Calculated properties

* orthorhombic YMoFe11 (space group Imm2, orthorhombic): r²SCAN+DMFT at 600 K with a fixed double counting, paramagnetic DMFT gap in the paramagnetic phase 0.0 eV, largest instantaneous local magnetic moment along one axis from DMFT 2.35 μ_B, maximum persistent local magnetic moment along one axis in the paramagnetic state (DMFT) 1.66 μ_B